formula, symmetry, case, theory, remark, electron affinity [eV]
beta-As₂Te₃, -, "isolated sheet, 3 layers", LDA, -, 4.59
Cu₂CdSiS₄, I-42m, "(100) surface, 10.8 Å film", r²SCAN+SOC, -, 4.97
SnPt₃S₄Se₄, Cm, "isolated sheet, 1 layer", LDA, doubtful, 5.09
NaCuC₂, P4/mmm, "(110) surface, 15.8 Å film", r2SCAN, -, 3.98
CsHgInCl6, P312, "(11-20) surface, 6.8 Å film", r2SCAN, -, 3.99
CsBeF₃, P2₁2₁2₁, "(001) surface, 6.5 Å film", HISS, -, 0.48
RbNa₂AuO₂, Pnnm, "(010) surface, 10.1 Å film", PBEsol, -, 0.99
ordered ZnS₀.₂₅Te₀.₇₅, I-42m, "(100) surface, 14.7 Å film", SOGGA, -, 3.76
SiSbTe₃, R-3, "isolated sheet, 2 layers", HSE06+D3, -, 3.80
CsPbTlBr6, P312, "(11-20) surface, 7.5 Å film", HSEsol+SOC, -, 4.51
HfTeHI, R3m, "isolated sheet, 1 layer", rVV10, doubtful, 2.75
Zr₃S₂Se₄, C2/m, "isolated sheet, 3 layers", vdW-DF, -, 5.22